Calculated properties

When BaMn2PSb [I4mm, no. 107] (spin-restricted) is calculated with r²SCAN, the electronic density of states near the Fermi level (within about 0.4 eV) is 1.046 states/eV per atom.
When Ti2Co3Si [P63/mmc] is calculated with HSE06, the E_form is -0.28 eV/atom.
When BaAg2P2 [I4/mmm, no. 139] is calculated with SOGGA, the cell volume per atom is 20.0 Å³ per atom.
When TaIrCu4 [F-43m, no. 216] is calculated with optB88-vdW, the electronic density of states near the Fermi level (within about 0.2 eV) is 0.241 states/eV per atom, the G_Hill is 95.16 GPa, the VRH-averaged elastic modulus E is 250.5 GPa, the elastic constant C11 is 369.6 GPa, the elastic constant C12 is 155.9 GPa and the elastic constant C44 is 88.06 GPa.
When LaRuPbSi [P21/m] (+2% uniaxial strain along [010], other dimensions held) is calculated with r2SCAN+SOC, the electronic density of states near the Fermi level (within about 0.2 eV) is 0.383 states/eV per atom.
When Ba2CuAs2 [Cmc2_1, no. 36] is calculated with PET-OMat-S (machine-learned potential), the bulk modulus B0 is 34 GPa.
We ran GGA-PBEsol on MgCoZn4O6 [P3] and found that its ρ_calc is 5.164 g/cm3, its average distance from each atom to its closest neighbor is 1.966 Å, its a-axis lattice constant is 5.606 Å, its c-axis lattice parameter is 5.207 Å and its mean bond length between the Co site and its 4 nearest neighbours is 1.957 Å.
When C14H4S12 [P-1, no. 2] is calculated with rVV10 (remark: doubtful), the average electron effective mass is 2.46 m₀.
We ran AM05 on Li14Mn2O9 [P-3, no. 147] and found that its magnetic moment per atom is 0.40 μB per atom.
We ran rev-vdW-DF2 on AlB3N3P [Imm2, no. 44] and found that its ρ_calc is 1.826 g/cm3, its average distance from each atom to its closest neighbor is 1.562 Å, its a-axis lattice constant is 2.530 Å, its b is 7.354 Å, its c-axis lattice parameter is 12.94 Å and its mean radius of the first coordination shell around the aluminum site is 1.860 Å.
When BaPdZn3 [Pm-3m, no. 221] (at 2 GPa) is calculated with r²SCAN, the calculated bandgap energy is 0.00 eV.
We ran HSE06 on ZrTiSi4 [P-1, no. 2] (+3% shear, axes [100] and [010]) and found that its electronic density of states near the Fermi level (within about 0.4 eV) is 0.219 states/eV per atom.
When Sc2AsSb [Fd-3m, no. 227] is calculated with AM05 (remark: doubtful: it includes the strain energy of another functional's geometry), the configurational energy (P4/mmm ordering taken as zero) is -50.92 meV atom⁻¹.
When Ba3RuFe2S9 [P-3m1] is calculated with OFR2, the electronic density of states near the Fermi level (within about 0.4 eV) is 0.730 states/eV per atom, the spin polarization ratio near the Fermi energy is -32.15 % and the maximum local spin moment is 2.897 Bohr magnetons.
We ran LDA on ScPt2Ni [I4/mmm] and found that its magnetic moment per atom is 0.05 μB per atom.
We ran r2SCAN+D3(BJ) on BSF [Amm2, no. 38] (remark: doubtful: two programs disagree under rev-vdW-DF2) and found that its cell volume per atom is 16.9 Å³ per atom.